orthorhombic CuPtSbS3 (space group P212121) by r²SCAN → formation energy -0.43 eV per atom
normandite (NaCaMnTiSi2O8F) by r2SCAN+U → formation energy -3.10 eV per atom